Al₃Cu₂ (P-3m1), (11-20) face, film 6.1 angstroms in thickness
functional: EAM (force field)
surface energy per unit area: 1.1 J m⁻²

Au₅Sc (P-62m), (10-10) face, film 8.6 angstroms in thickness
functional: WC
remark: doubtful: it includes the strain energy of another functional's geometry
surface energy per unit area: 1.5 J m⁻²

Co₂La₆Pd (P-31m), (11-20) face, film 3.5 angstroms in thickness
functional: r2SCAN+rVV10
surface energy per unit area: 0.9 J m⁻²

AuS₄V₂ (Imm2), (100) face, film 4.7 angstroms in thickness
functional: r2SCAN+rVV10
surface energy per unit area: 1.2 J m⁻²

AlPt₆Y₂ (C2/m), (001) face, film 6.0 angstroms in thickness
functional: DFT (PBEsol)
surface energy per unit area: 1.1 J m⁻²

Ge₂Mg₃ (P4₃2₁2), (100) face, film 8.0 angstroms in thickness
functional: r2SCAN+SOC
remark: doubtful: it includes the strain energy of another functional's geometry
surface energy per unit area: 0.6 J m⁻²

CoAu2Zn5 (I4/mmm), (100) surface, 5.9 Å film
functional: hybrid DFT (HSE06)
remark: doubtful: it includes the strain energy of another functional's geometry
surface energy per unit area: 1.1 J m⁻²

TiAs (P213), (001) surface, 5.0 Å film
functional: hybrid DFT (HSE06)
remark: doubtful: it includes the strain energy of another functional's geometry
surface energy per unit area: 0.4 J m⁻²

Br₄K₂Sn (C2/m), (100) face, film 18.6 angstroms in thickness
functional: hybrid DFT (HSE06)
surface energy per unit area: 0.1 J m⁻²

AlO₃Si (P-31m), (10-10) face, film 16.4 angstroms in thickness
functional: SevenNet-l3i5 (machine-learned potential)
surface energy per unit area: 1.2 J m⁻²

AlC₂InV₄ (P-6m2), (11-20) face, film 7.3 angstroms in thickness
functional: DFT (PBEsol)
surface energy per unit area: 2.8 J m⁻²

SrCrO4 (I41/a), (001) surface, 12.3 Å film
functional: DFT (r2SCAN)
surface energy per unit area: 0.5 J m⁻²

FePt₄Zn (P4/mmm), (110) face, film 7.7 angstroms in thickness
functional: DFT (PBEsol)
surface energy per unit area: 2.2 J m⁻²

As₂Cs₄Zn (R-3m), (11-20) face, film 6.2 angstroms in thickness
functional: r2SCAN+SOC
remark: doubtful: it includes the strain energy of another functional's geometry
surface energy per unit area: 0.2 J m⁻²

AgAlCo₂ (P3m1), (11-20) face, film 5.4 angstroms in thickness
functional: PET-OMat-S (machine-learned potential)
surface energy per unit area: 1.3 J m⁻²

MgRh₂W (P4/mmm), (110) face, film 6.1 angstroms in thickness
functional: hybrid DFT (HSE06)
remark: doubtful: it includes the strain energy of another functional's geometry
surface energy per unit area: 2.2 J m⁻²

CrO₆OsTl (P312), (11-20) face, film 7.6 angstroms in thickness
functional: PET-OMat-S (machine-learned potential)
surface energy per unit area: 0.4 J m⁻²

BCo₃ (Pnma), (100) face, film 7.6 angstroms in thickness
functional: r2SCAN+rVV10
remark: doubtful: it includes the strain energy of another functional's geometry
surface energy per unit area: 3.2 J m⁻²

Fe₅MnNi₄ (P4mm), (110) face, film 3.4 angstroms in thickness
functional: SevenNet-l3i5 (machine-learned potential)
surface energy per unit area: 1.5 J m⁻²

TiCu3Al2 (P63/mmc), (10-10) surface, 3.5 Å film
functional: DFT (PBEsol)
surface energy per unit area: 2.0 J m⁻²

CoNiPt₄ (P4/mmm), (110) face, film 5.7 angstroms in thickness
functional: AM05
remark: doubtful: it includes the strain energy of another functional's geometry
surface energy per unit area: 2.6 J m⁻²

NbFe4Pt5 (P4/mmm), (101) surface, 10.8 Å film
functional: DFT (PBEsol)
surface energy per unit area: 2.5 J m⁻²

La₂OSe₂ (Cmc2₁), (100) face, film 8.3 angstroms in thickness
functional: hybrid DFT (HSE06)
surface energy per unit area: 0.8 J m⁻²

InScSe₃Zn (Cmcm), (110) face, film 3.7 angstroms in thickness
functional: optPBE-vdW
remark: doubtful: it includes the strain energy of another functional's geometry
surface energy per unit area: 0.6 J m⁻²

Pt₇Ti (I4/mmm), (100) face, film 9.7 angstroms in thickness
functional: r2SCAN+SOC
remark: doubtful: it includes the strain energy of another functional's geometry
surface energy per unit area: 2.2 J m⁻²

Pd₂VZn (P4/mmm), (110) face, film 5.8 angstroms in thickness
functional: SevenNet-l3i5 (machine-learned potential)
surface energy per unit area: 1.4 J m⁻²

Pd₃Te₂ (Cmcm), (100) face, film 5.8 angstroms in thickness
functional: BEEF-vdW
remark: doubtful: it includes the strain energy of another functional's geometry
surface energy per unit area: 0.6 J m⁻²

Au₂Ga₂HfLa (P-6m2), (11-20) face, film 8.9 angstroms in thickness
functional: r2SCAN+SOC
remark: doubtful: it includes the strain energy of another functional's geometry
surface energy per unit area: 1.5 J m⁻²

Pb₂SeTe (Pmmn), (100) face, film 8.8 angstroms in thickness
functional: DFT (r2SCAN)
surface energy per unit area: 0.2 J m⁻²

BTeZr₂ (P6₃/mmc), (11-20) face, film 3.6 angstroms in thickness
functional: DFT (PBEsol)
surface energy per unit area: 1.6 J m⁻²

NScTi (Pnma), (100) face, film 10.6 angstroms in thickness
functional: DFT (PBEsol)
remark: doubtful: the cells may differ in a second way, such as a distortion that only some of them made, so their differences needn't come from the stated change
surface energy per unit area: 1.9 J m⁻²

H₆HfK₂ (P-62m), (10-10) face, film 10.9 angstroms in thickness
functional: DFT (PBEsol)
surface energy per unit area: 0.4 J m⁻²